DFT results

formula, symmetry, system, theory, "thermoelectric power of the undoped compound at 300 K, with relaxation time inversely proportional to the density of states [μV K⁻¹]"
SrCuAs, #194, temperature: 300, scattering in proportion to the density of states in r2SCAN with spin-orbit coupling, 128